DFT (r2SCAN) run on InGaZnO4 in a low-density amorphous state at 4.75 g/cm³, O atom (bonded to 2 In and 1 Ga; 3.94 Å from the defect) at interstitial H (charge -1; as a hydroxyl; nearest metals Zn at 2.5 Å, In at 2.8 Å, Ga at 2.9 Å, In at 2.9 Å and Ga at 3.5 Å) (remark: such values missed their lab check; a learned potential made the glass; it may ionize in a larger cell; metals trap two of the electrons, and in HSE06 such forms are almost never as stable as charge +1; includes a lasting rearrangement of the glass) finished: oxygen-17 quadrupolar coupling C_Q = 6.21 MHz, quadrupole asymmetry parameter η = 0.05
optB88-vdW//rev-vdW-DF2 run on CHNH2(a) → CNH2(a) + H(a) on the Si-terminated (111) face of CoSi2 (remark: the same calculation in rev-vdW-DF2 missed its lab check) finished: energy barrier for the surface reaction from the adsorbed initial state = 0.97 eV
hybrid DFT (HSE06) run on rhombohedral AlLaO3, V_O–V_O pair, charge-state-specific ground-state geometry (remark: rough, as the host's stress is far from linear; it may have changed its form; not checked against measurements) finished: ΔE_form (-2% biaxial strain, (001) plane, q = 0) = -93 meV
HSE06 on r2SCAN geometries run on amorphous In-Ga-Zn oxide (In:Ga:Zn = 2:1:3), O atom (bonded to 1 In, 1 Ga and 2 Zn; 3.06 Å from the defect) at interstitial H (charge -1; as H on metal; nearest metals Zn at 1.6 Å, Zn at 1.9 Å, Zn at 2.8 Å, Zn at 3.0 Å and In at 3.1 Å) (remark: such values missed their lab check; a learned potential made the glass; the structure isn't a minimum in HSE06; usually not the lowest form at this charge) finished: oxygen-17 quadrupolar coupling C_Q = -2.66 MHz
r2SCAN on r2SCAN+rVV10 geometries run on TiN(111) covered by 2/3 ML O + 1/3 ML OH, both on the N sites that continue the bulk lattice, N atom (in C6H19N2Si, which has no bond to the surface; bonded to H, 2 C and Si; donating an H bond to O) of reacted SiMe2(NMe2)2 (turned into C6H19N2Si (with H from the slab, with no bond to the surface)), areal coverage of 1.08 per square nanometer (remark: an idealized termination; other products may be lower; the hole is probably overscreened in this small cell; a charge-transfer final state, so the main line may lie higher) finished: net Bader charge of the core-ionized nitrogen atom, core-hole charge included = -1.31 e, adsorbate Bader electron gain in the core-hole state (overstates charge transfer) = 0.53
DD-RSH-CAM run on LiNbO3-type LiO3Ta, point defect Ga_Li (remark: a further charge may be stable) finished: highest stable defect charge state = 2 e, lowest stable charge state = 0.00 e
detailed balance with unit sticking on optB88-vdW//rev-vdW-DF2 run on CH3NCH2 adsorbed on Co/Si-terminated CoSi(100) (remark: the same calculation in rev-vdW-DF2 missed its lab check on binding energies) finished: desorption rate constant at 200 °C, log10(k/s⁻¹) = -0.6, desorption rate constant at 300 °C, log10(k/s⁻¹) = 2.7, desorption rate constant at 400 °C, log10(k/s⁻¹) = 4.9
r2SCAN + Boltzmann transport with a constant relaxation time run on platinum bismuth selenide Pt3Bi2Se2 (#199), at the r2SCAN equilibrium geometry (remark: this method missed its lab check on Hall coefficients for a constant mean free path) finished: ordinary Hall coefficient for ωcτ ≪ 1 at 295 K (RH < 0 for electrons) = 8.48 ×10⁻¹⁰ m³/C
LAK on r2SCAN geometries run on non-crystalline In-Ga oxide of metal composition In:Ga = 3:1, O atom (bonded to 2 In and 1 Ga; 3.66 Å from the defect) at an O vacancy (charge 0; the missing O was bonded to 3 In; nearest metals In at 1.8 Å, In at 2.2 Å, In at 2.3 Å, In at 2.8 Å and Ga at 3.8 Å) (remark: such values missed their lab check; a learned potential made the glass) finished: oxygen-17 quadrupolar coupling C_Q = 2.71 MHz
LAK on r2SCAN geometries run on non-crystalline Ga-Zn oxide of metal composition Ga:Zn = 1:1, O atom (bonded to 2 Ga and 1 Zn; 3.49 Å from the defect) at interstitial H (charge -1; as a hydroxyl; nearest metals Zn at 2.3 Å, Ga at 2.3 Å, Ga at 2.5 Å, Ga at 3.2 Å and Zn at 3.3 Å) (remark: such values missed their lab check; a learned potential made the glass; it may ionize in a larger cell; metals trap two of the electrons, and in HSE06 such forms are almost never as stable as charge +1; includes a lasting rearrangement of the glass) finished: oxygen-17 quadrupolar coupling C_Q = 4.58 MHz
DFT (PBEsol) run on wurtzite AlN alloyed with B at 2.08% of the cation sites, zero pressure, single Al47BN48 SQS realization, uniform (no nucleation or domain walls) switching through the layered hexagonal structure (remark: the same calculation in r2SCAN+rVV10 missed its lab check; real films switch at far lower fields) finished: intrinsic coercive field from max. dE/dP along the path, forward switching = 28.9 MV/cm, intrinsic coercive field from the maximum slope of the switching path, backward = 28.7 MV/cm
PBE0-D3(BJ)//ωB97X-D3(BJ) run on the gas-phase dissociative ionization e⁻ + In(OEt)3 → In(OEt)2 + OEt⁺ (rearranged) + 2 e⁻ (remark: not checked against measurements) finished: Eth (thermochemical, 0 K) = 9.08 eV
DFT (r2SCAN) run on Ag_i in amorphous Ti37Al27C36, relaxed from the largest voids, site-averaged (remark: this method missed its lab check; a learned potential made the glass; the glass settled further at some sites; single hops understate the barrier to diffusion) finished: minimum single-hop barrier = 0.82 eV, insertion energy at the transition state of the easiest hop, with respect to bulk Ag = 1.67 eV
DFT (r2SCAN) run on Cl on O's site in amorphous Ga-Zn oxide (Ga:Zn = 5:1), at an O site originally bonded to Ga at 1.83 Å, Ga at 1.84 Å, Ga at 1.92 Å, Fermi level at the conduction band minimum, against ½Cl2 and ½O2 (remark: a learned potential made the glass; not checked against measurements; one site in one model) finished: formation energy in charge state +1 = 3.47 eV
ωB97X-D3(BJ) run on reaction MoF5(g) + SiH4(g) → Mo(SiH3)F4(g) + HF(g) finished: activation entropy at 298 K and 1 bar relative to the separated reactants on the doublet surface = -149.1 J/(mol K), zero-point energy of the doublet transition state relative to the separated reactants = 0.7 kJ/mol
DFT (r2SCAN) run on wurtzite InN, point defect C_In finished: Bader charge on C for defect charge state q = +1 = 1.23 e
rev-vdW-DF2//r2SCAN+rVV10 run on Si(110) surface with each topmost Si atom capped by one hydrogen atom, reaction Si-H* + MoO2Cl2 → Si-MoO2Cl* + HCl, in-plane cell area 1.25 nm² (remark: r2SCAN+rVV10 missed its lab check on barriers; a higher saddle may lie on the way; a spin crossing wasn't calculated; from a constrained structure, not a true saddle) finished: Ea from the adsorbed state = 0.95 eV, ETS − E(separated reactants) = 0.62 eV
ωB97X-D3(BJ) run on gaseous In(C5Me5), name: (pentamethylcyclopentadienyl)indium finished: Hirshfeld charge of the indium atom = 0.18 e, Hirshfeld charge on the pentamethylcyclopentadienyl ligand = -0.18 e
transition-state theory on r2SCAN+rVV10 run on bare ruthenium(0001), reaction [C6H6N]* + RuCpEt(CO)2 → [C6H6N]Ru(C5H5)Et(CO)* + CO (RuCpEt(CO)2 = dicarbonyl(cyclopentadienyl)(ethyl)ruthenium) at a full inhibitor layer of aniline (bound by aniline → C6H6N* + ½ H2; 1.9 per nm²), 1.57 nm² slab cell, gas phase at 10 Pa (remark: not checked against measurements; with estimated vibrations) finished: log10 A (s⁻¹), reaction from the adsorbed state, 250 °C = 13.1, log10 of the rate constant from the adsorbed state in s⁻¹ at 250 °C = -12.1
harmonic transition-state theory on RPBE//rev-vdW-DF2 run on formation of Hacac* and Rh(acac)* from Rh(acac)2* and H* on Rh(111), Hacac: acetylacetone (enol), acac: acetylacetonate (remark: only an estimate, as no saddle converged) finished: lg(kf/s⁻¹) at 200 °C, site-normalised, unit coverages = 2.4, lg(kf/s⁻¹) at 300 °C, site-normalised, unit coverages = 4.7, lg(kf/s⁻¹) at 400 °C, site-normalised, unit coverages = 6.4, lg(k_rev/s⁻¹) at 300 °C, site-normalised, unit coverages = 6.8
PBE0-D3(BJ)//ωB97X-D3(BJ) run on gas-phase dissociative electron attachment e⁻ + PH2(NEtMe) → PH(NEtMe) + H⁻ (remark: not checked against measurements) finished: Eth (thermochemical, 0 K) = 2.40 eV
DFT (r2SCAN) run on α-MoSi2, point defect W_Mo (remark: not checked against measurements) finished: P_min, lowest principal value of the elastic dipole tensor Pij (P > 0 for expansion) = -0.1 eV, intermediate eigenvalue of the elastic dipole tensor (positive for lattice expansion) = 0.4 eV, largest eigenvalue of the defect force-dipole tensor (positive when the defect expands the lattice) = 0.4 eV
LDA on r2SCAN geometries run on CSi (#186), single Shockley stacking fault (1SSF) (4,2) on the (0001) plane, 6H polytype, Zhdanov notation read towards the Si face, 3% compressive strain normal to the plane, including the work against that constant stress (remark: not checked against measurements) finished: fault energy per unit area = 3.2 mJ/m²
optB88-vdW//r2SCAN+rVV10 run on hydroxylated monoclinic ZrO2(-111), with 4.5 bridging OH per nm², reaction O-H* + MoO2Cl2 → O-MoO2Cl* + HCl at a full inhibitor layer of aniline (bound by aniline + OH* → C6H6N* + H2O; 2.3 per nm²), less one molecule per cell,, 1.33 nm² cell (remark: not checked against measurements) finished: energy of the separated products relative to the separated reactants = -0.79 eV